DFT results

Task: estimate the r²SCAN result for cubic Y2Pb2O7 in Fd-3m.
Answer: mass density 7.71 g/cm3, energy relative to competing phases -35 meV/atom and atomisation energy per atom 5.39 eV atom⁻¹

Task: estimate the r²SCAN result for tetragonal AlNb in P4/mmm.
Answer: mass density 5.96 g/cm3, energy relative to competing phases 54 meV/atom, atomisation energy per atom 5.36 eV atom⁻¹ and N(E_F) 0.51 per eV per atom

Q: What does r²SCAN give for tetragonal NbTiS in P4/nmm?
A: The mass density is 5.57 g/cm3, the energy relative to competing phases is 74 meV/atom, the atomisation energy per atom is 5.72 eV atom⁻¹ and the N(E_F) is 0.55 per eV per atom.

Task: estimate the r²SCAN result for trigonal Ti9Hf6KRbC12O6 in P312.
Answer: mass density 7.22 g/cm3, energy relative to competing phases 38 meV/atom, atomisation energy per atom 7.08 eV atom⁻¹ and N(E_F) 0.09 per eV per atom

Task: estimate the r2SCAN+rVV10 result for orthorhombic CuTlS in Pnma.
Answer: mass density 7.39 g/cm3 and atomisation energy per atom 3.47 eV atom⁻¹

Q: What does r²SCAN give for tetragonal silicon dicarbodiimide (Si(CN2)2) in P-4n2?
A: The mass density is 1.47 g/cm3 and the atomisation energy per atom is 5.79 eV atom⁻¹.

Q: What does r²SCAN give for tetragonal InAg32Li7F40 in P-4?
A: The mass density is 7.04 g/cm3, the energy relative to competing phases is 32 meV/atom, the atomisation energy per atom is 3.30 eV atom⁻¹ and the N(E_F) is 0.06 per eV per atom.

Q: What does r2SCAN+rVV10 give for orthorhombic dibismuth triselenide in Pnma?
A: The mass density is 7.65 g/cm3, the energy relative to competing phases is 11 meV/atom and the atomisation energy per atom is 3.07 eV atom⁻¹.
When Bi2Se3 (R-3m) is measured, the cohesive energy is 2.62 eV per atom (heats of formation). When Bi2Se3 (paraguanajuatite, R-3m) is measured, the density is 7.68 g/cm³ (single crystal).

Task: estimate the r²SCAN result for Ti2Au3N in P-3m1.
Answer: mass density 13.03 g/cm3, atomisation energy per atom 4.93 eV atom⁻¹ and N(E_F) 0.47 per eV per atom

Q: What does r²SCAN give for tetragonal LuZnPO8S in I-4m2?
A: The mass density is 5.39 g/cm3, the energy relative to competing phases is 76 meV/atom and the atomisation energy per atom is 5.24 eV atom⁻¹.

Q: What does r²SCAN give for GaSiCN in P3m1?
A: The mass density is 4.77 g/cm3 and the atomisation energy per atom is 5.47 eV atom⁻¹.

Task: estimate the r2SCAN+rVV10 result for Bi2Ga4O9 in Pbam.
Answer: mass density 7.24 g/cm3, energy relative to competing phases -17 meV/atom and atomisation energy per atom 4.75 eV atom⁻¹

Task: estimate the r2SCAN+rVV10 result for orthorhombic PbSr3Se4 in Cmmm.
Answer: mass density 5.40 g/cm3, energy relative to competing phases 10 meV/atom and atomisation energy per atom 4.41 eV atom⁻¹

Task: estimate the r²SCAN result for cubic Fe4PaP12 in Im-3.
Answer: mass density 5.88 g/cm3, energy relative to competing phases -17 meV/atom and atomisation energy per atom 4.42 eV atom⁻¹

Task: estimate the r2SCAN+rVV10 result for cubic SnSiI8 in P2_13.
Answer: mass density 4.44 g/cm3, energy relative to competing phases 2 meV/atom and atomisation energy per atom 2.39 eV atom⁻¹

Q: What does r²SCAN give for rhombohedral NbInO3 in R-3?
A: The mass density is 4.80 g/cm3, the energy relative to competing phases is 61 meV/atom and the atomisation energy per atom is 5.76 eV atom⁻¹.

Task: estimate the r²SCAN result for trigonal Ga2Ni2Ge in P-3m1.
Answer: mass density 8.00 g/cm3, energy relative to competing phases 52 meV/atom, atomisation energy per atom 4.06 eV atom⁻¹ and N(E_F) 0.28 per eV per atom

Task: estimate the r2SCAN+rVV10 result for monoclinic TlIO7Se in P2_1.
Answer: mass density 6.12 g/cm3, energy relative to competing phases -2 meV/atom and atomisation energy per atom 3.25 eV atom⁻¹

Q: What does r²SCAN give for rhombohedral Bi6SeO12 in R-3?
A: The mass density is 8.81 g/cm3, the energy relative to competing phases is 103 meV/atom and the atomisation energy per atom is 3.77 eV atom⁻¹.

Task: estimate the r²SCAN result for Hf4Zr2TiN8 in I4/mmm.
Answer: mass density 9.75 g/cm3, energy relative to competing phases 22 meV/atom, atomisation energy per atom 7.22 eV atom⁻¹ and N(E_F) 0.24 per eV per atom

Task: estimate the r²SCAN result for tetragonal Pt26Nd9B10 in I4/mmm.
Answer: mass density 14.65 g/cm3, energy relative to competing phases 37 meV/atom and N(E_F) 0.24 per eV per atom

Task: estimate the r²SCAN result for hexagonal Hf7N in P6_3/mmc.
Answer: mass density 13.26 g/cm3, energy relative to competing phases 45 meV/atom, atomisation energy per atom 6.65 eV atom⁻¹ and N(E_F) 0.72 per eV per atom

Task: estimate the r²SCAN result for YNi4Sn in Cmmm.
Answer: mass density 8.17 g/cm3, energy relative to competing phases 18 meV/atom, atomisation energy per atom 4.69 eV atom⁻¹ and N(E_F) 0.79 per eV per atom

Task: estimate the r²SCAN result for PtSnF6 in R-3.
Answer: mass density 6.19 g/cm3 and atomisation energy per atom 3.79 eV atom⁻¹